r2SCAN+rVV10 predicts that the band of the Si-H stretch of SiH bonded to three Si (one mode per cell) at the reacting site after the step Si2H6(g) → Si2H5* + H* (at two neighbouring top atoms (bare Si and bare Si)) on Si(111) covered with hydrogen except at the reacting site (1.2 nm² cell) (remark: the product may have lower forms) has a mean length of the bonds involved in the stretch of 1.496 Å and a bond-parallel Cartesian force constant k∥ between the two bonded atoms of 15.8 eV/Å².
DFT-PBEsol gives the band of the Ru-N stretch of NH2 bonded to N and Ru (mixed with the skeletal bend at NH bonded to N and Ru; one mode per cell) at the reacting site after the step O-Ru(EtCp)* + N2H4 → O-Ru(NHNH2)* + EtCpH (earlier: Ru(EtCp)(dmpd) binds at O-H and loses dmpd as Hdmpd; dmpd = 2,4-dimethylpentadienyl) on hydroxylated α-cristobalite SiO2(101) (single silanols, 4.9 OH/nm²) (1.6 nm² cell) (remark: the product may have lower forms) a mean length of the bonds involved in the stretch of 2.055 Å.
DFT-PBEsol predicts that the band of the Hf-O stretch of O bonded to two Hf (mixed with the Hf-O stretch of OH bonded to two Hf; one mode per cell) at the reacting site before the step O-H* + O-HfCl3* → (O)2HfCl2* + HCl (earlier: HfCl4 binds at O-H and loses Cl as HCl) on amorphous HfO2 with 6.7 OH/nm² (1.2 nm² cell) (remark: one small patch, and a learned potential made the glass) has a mean length of the bonds involved in the stretch of 2.011 Å.
rev-vdW-DF2 gives the band of the symmetric Ti-F stretch of F bonded to three Ti (mixed with the motion of the slab's own bonds; the lower in wavenumber of 2 such; 11 modes per cell) on TiN(111), with a full layer of F in the places of the next N (0.9 nm² cell) (remark: an idealized termination) a mean length of the bonds involved in the stretch of 2.140 Å.
r2SCAN+rVV10 gives the band of the symmetric Mo-O stretch of O bonded to Mo and Ru (one mode per cell) at the reacting site before the step MoO2Cl* → MoO2* + Cl* (earlier: MoO2Cl2 dissociates at its bond to Cl) on bare Ru(0001) (1.0 nm² cell) a mean length of the bonds involved in the stretch of 1.778 Å and a bond-parallel Cartesian force constant k∥ between the two bonded atoms of 28.6 eV/Å².
DFT-PBEsol predicts that the band of the symmetric C-H stretch of CH3 bonded to N (one mode per cell) at the reacting site after the step SiMe3(NMe2) → SiMe3* + NMe2* on W(110)-(2×1)-O with O in threefold hollows at half-monolayer coverage (1.1 nm² cell) (remark: the product may have lower forms) has a mean length of the bonds involved in the stretch of 1.106 Å.
DFT-PBEsol gives the band of the antisymmetric C-H stretch of CH3 bonded to N (the lower in wavenumber of 2 such; 2 modes per cell) at the reacting site before the step O-H* + O-SiMe2(NMe2)* → (O)2SiMe2* + HNMe2 (earlier: SiMe2(NMe2)2 binds at O-H and loses NMe2 as HNMe2) on amorphous InGaZnO4 with 6.9 OH/nm² (1.2 nm² cell) (remark: one small patch, and a learned potential made the glass) a mean length of the bonds involved in the stretch of 1.107 Å.
rev-vdW-DF2 predicts that the band of the Si-N stretch of NH2 bonded to Si (one mode per cell) at the reacting site after the step N-H* + SiMe2(NMe2)2 → N-SiMe(NMe2)2* + CH4 on β-Si3N4(0001) with 6.0 NH2 and 6.0 NH per nm² (1.5 nm² cell) (remark: the product may have lower forms) has a mean length of the bonds involved in the stretch of 1.736 Å.
r2SCAN+rVV10 predicts that the band of the antisymmetric Si-C stretch of CH3 bonded to Si (one mode per cell) at the reacting site after the step O-H* + O-SiMe2(NMe2)* → (O)2SiMe2* + HNMe2 (earlier: SiMe2(NMe2)2 binds at O-H and loses NMe2 as HNMe2) on hydroxylated α-Al2O3(0001) with a bridging OH density of 15.3 nm⁻² (1.4 nm² cell) (remark: the product may have lower forms) has a mean length of the bonds involved in the stretch of 1.878 Å, a bond-parallel Cartesian force constant k∥ between the two bonded atoms of 14.1 eV/Å² and a relative weight of the specified vibration in the band of 68 %.
r2SCAN+rVV10 gives the band of the symmetric Si-C stretch of CH3 bonded to Si (one mode per cell) at the reacting site after the step O-H* + SiMe3(NMe2) → O-SiMe3* + HNMe2 on AlN(10-10) surface with each top-layer Al capped by one OH and each top-layer N by one H (0.9 nm² cell) (remark: the product may have lower forms) a mean length of the bonds involved in the stretch of 1.869 Å, a bond-parallel Cartesian force constant k∥ between the two bonded atoms of 14.6 eV/Å² and a relative weight of the specified vibration in the band of 58 %.
rev-vdW-DF2 gives the band of the Ir-F stretch of F bonded to Ir and Mo (2 modes per cell) at the reacting site after the step MoF6 → MoF5* + F* on Ir(111) with no preadsorbed species (1.0 nm² cell) (remark: the product may have lower forms) a mean length of the bonds involved in the stretch of 2.127 Å.
r2SCAN+rVV10 gives the band of the Mo-O stretch of O bonded to Mo (one mode per cell) at the reacting site after the step MoO2Cl2 → MoO2Cl* + Cl* on bare wurtzite ZnO(10-10) (1.3 nm² cell) (remark: the product may have lower forms) a mean length of the bonds involved in the stretch of 1.665 Å and a bond-parallel Cartesian force constant k∥ between the two bonded atoms of 53.0 eV/Å².